compound; space group; case; functional; result
B1 Hf4 N2; Cmcm; -; r²SCAN; volume 14 Å³/atom
Au5 Sr7; C2/m; (201) surface; r²SCAN; surface energy 0.5 J/m2
B1 Hf3 N2; Immm; (010) surface; the study of adsorption in HSE06 (starting from r2SCAN's structures); "adsorption energy of H by HSE06 -0.54 eV; adsorption energy of N by HSE06 -1.09 eV; adsorption energy of H less that of N by HSE06 0.56 eV"
Mn1 O4 Pr1; I4₁/amd; (110) surface, slab: large; the study of adsorption in HSE06+D4 (starting from r2SCAN's structures); adsorption energy of OH by HSE06+D4 1.873 eV
Nb7 Zn6; R3̄m; -; r²SCAN; bulk modulus 164 GPa
W; Im-3m; -; r2SCAN+rVV10; energy of formation 0.0 eV/atom
AgAlP2Se6; P312; -; HSE06; calculated least direct gap 2.37 eV
Cu4SiP8; I41/a; -; r2SCAN+rVV10; "shear modulus 62 GPa; Young's modulus 154 GPa"